Computed values

| Crystal | Symmetry | Case | Theory | Remark | Result |
|---|---|---|---|---|---|
| C₈H₆S₂ | P2₁/c | +0.75% uniaxial deformation along [001] | HLE17 | - | me* 3.83 mₑ |
| Sc4Pt3Zn | P4/mmm | - | r²SCAN | - | density of states within about 0.2 eV of the Fermi energy 0.471 states/eV per atom |
| C40 NbSi2 | P6222 | - | LDA | - | density of states within about 0.2 eV of the Fermi energy 0.381 states/eV per atom |
| ReB₃ | R3̄m | - | rVV10 | doubtful: it includes the strain energy of another functional's geometry | E_f -0.06 eV per atom |
| ordered ZrBr₂.₅Cl₀.₅ | Amm2 | - | HSE06+D3(BJ) | - | calculated minimum direct band gap 1.138 eV |
| CuAg₃Zn₂Si₂S₈ | P1 | - | MACE-MPA-0+D3(BJ) (machine-learned potential) | - | atomic volume 19.9 Å³ per atom |
| FeRh4Si2 | R-3m | - | PET-OMat-S (machine-learned potential) | - | wavenumber of the lowest-lying optical phonon at the Brillouin zone centre (negative if imaginary) 135.7 cm^-1 |
| YGaO₃ | Pm3̄m | lattice parameters set to LaGaO₃ values | HSE | - | me* 0.51 mₑ |
| Mn₄AuC₂As | P6̄m2 | - | PBEsol+SOC | - | maximum local spin moment 2.473 μB; maximum magnitude of the site-projected orbital moment 0.039 μB |
| La4PdAg3 | Pmm2 | +1.5% biaxial strain in the (001) plane, other dimensions held | TASK | - | calculated energy band gap 0.00 eV |
| Mo2MnS2Se4 | P3m1 | - | rVV10 | not the ground state; doubtful | net spin moment 0.15 μ_B/atom |
| CsSnBiBr₆ | P3̄1c | - | PET-OMAD-S+D3(BJ) (machine-learned potential) | doubtful: it relaxed to a cell whose proportions differ from the given one's by over 8% | atomic volume 38.4 Å³ per atom |
| tetradymite-type Bi₂Se₂Te | - | +3.6% uniaxial deformation along [0001] | r2SCAN+D3(BJ) | - | median optical transition energy 2.600 eV; strain energy 2.931 meV atom⁻¹; axial stress under uniaxial loading (tensile positive) 0.819 GPa |
| Mg₂Au₂Ga | P4/mbm | - | r²SCAN | - | density of states within about 0.2 eV of the Fermi energy 0.302 states/eV per atom; total energy with respect to the Immm structure 7.36 meV atom⁻¹ |
| tetragonal Cr₂B | - | - | r²SCAN | - | power reflection coefficient at 589 nm 60.47 %; index of refraction at 589 nm 3.596; extinction coefficient at 589 nm 3.906; index of refraction at 193 nm 1.333; extinction coefficient at 193 nm 2.506 |
| Fe₄ZnGaN₂ | P6̄m2 | - | LDA+SOC | - | density of states within about 0.2 eV of the Fermi energy 1.187 states/eV per atom; maximum local spin moment 1.025 μB; maximum magnitude of the site-projected orbital moment 0.011 μB |
| Na₃VTe₄ | I4̄3m | - | GGA-PBEsol | - | compression modulus 20 GPa |
| AuCl₃ | P2₁/c | 4 GPa | vdW-DF2 | - | calculated minimum direct band gap 0.610 eV |
| Ba₃ZnSe₄ | R3̄c | -0.8% uniaxial deformation along [0001] | HSE | - | strong-absorption onset (α = 10 μm⁻¹) 3.524 eV; power reflection coefficient at 589 nm 16.50 %; index of refraction at 589 nm 2.368; extinction coefficient at 589 nm 0.000; index of refraction at 193 nm 2.425; extinction coefficient at 193 nm 1.838 |
| YLuH2O2S2 | Pm | +1.2% biaxial strain in the (001) plane | r²SCAN | - | me* 1.35 mₑ |
| TiV₄Cr | F4̄3m | - | OFR2 | - | atomic volume 13.6 Å³ per atom |
| Mg4AuCu2Al | C2/m | - | GGA-PBEsol | - | unit-cell parameter a 8.022 angstrom; lattice parameter b 4.439 angstrom; lattice constant c 8.054 angstrom; calculated density 5.608 g/cm³; ⟨dNN⟩ 2.717 angstrom; angle between the a and c axes of the conventional cell 112.3 degrees |
| CaOsFeO₆ | P3̄1m | lattice parameters set to BaOsFeO₆ values | GGA-PBEsol | - | ⟨dNN⟩ 1.955 angstrom; average Ca-site bond length (6 nearest neighbors) 2.665 angstrom |
| As₁₀Te₃ | R3̄m | 1.5 GPa | TM | - | density of states within about 0.4 eV of the Fermi energy 0.193 states/eV per atom |